DFT results

LiVF4 (space group I41/a, #88), treated as non-magnetic by revPBE (remark: doubtful: it includes the strain energy of another functional's geometry) -> energy relative to the solution obtained from ferromagnetic initial spins 1097 meV per V atom